Task: estimate the PBE result for GeSi2C2Sn (space group I-4m2).
Answer: average DOS within approximately ±0.2 eV of the Fermi level 0.151 states/eV per atom

Q: What does r2SCAN give for HfZrCN (space group R3m)?
A: The average DOS within approximately ±0.2 eV of the Fermi level is 0.233 states/eV per atom and the mean magnitude of the group velocity on the Fermi surface is 8.821 10⁵ m/s.

Task: estimate the PBEsol result for a FeB-type lanthanum monosilicide(0 1 0) slab (5.9-Å-thick slab).
Answer: average DOS within approximately ±0.2 eV of the Fermi level 1.075 states/eV per atom

Task: estimate the WC result for the (111) surface of L12 Fe3Pt (space group Pm-3m) (6.4 Å film).
Answer: average DOS within approximately ±0.2 eV of the Fermi level 1.304 states/eV per atom, spin polarisation near the Fermi level -60.64 % and largest local spin magnetic moment μ_spin 2.808 μB

Q: What does PBE give for a TiHfCN(1 1 0) slab (space group P4/mmm) (6.8-Å-thick slab)?
A: The average DOS within approximately ±0.2 eV of the Fermi level is 0.291 states/eV per atom.

Task: estimate the r2SCAN result for a ZrTaC2(1 1 0) slab (space group P4/mmm) (6.9-Å-thick slab).
Answer: average DOS within approximately ±0.2 eV of the Fermi level 0.268 states/eV per atom

Q: What does r2SCAN give for the (10-10) facet of MoN (molybdenum mononitride) (space group P6_3/mmc) (9.8-Å-thick slab)?
A: The average DOS within approximately ±0.2 eV of the Fermi level is 0.478 states/eV per atom.

Task: estimate the PBE result for a TaCrC2(11-20) slab (space group P-6m2) (5.4-Å-thick slab) (remark: doubtful).
Answer: average DOS within approximately ±0.2 eV of the Fermi level 0.696 states/eV per atom

Task: estimate the PW91 result for a SrSnP(1 0 0) slab (space group P4/nmm) (10.8-Å-thick slab) (remark: doubtful: the k-mesh, or the interpolation on it, may be too coarse).
Answer: average DOS within approximately ±0.2 eV of the Fermi level 0.353 states/eV per atom

Task: estimate the PBE result for a W2CSi(11-20) slab (space group P-6m2) (8.9-Å-thick slab).
Answer: average DOS within approximately ±0.2 eV of the Fermi level 0.411 states/eV per atom

Task: estimate the PBE result for the (10-10) surface of delta′-NbN (space group P63/mmc) (10.3 Å film).
Answer: average DOS within approximately ±0.2 eV of the Fermi level 0.503 states/eV per atom

Task: estimate the rev-vdW-DF2 result for an AuSn2(0 0 1) slab (space group I4/mmm) (6.5-Å-thick slab).
Answer: average DOS within approximately ±0.2 eV of the Fermi level 0.525 states/eV per atom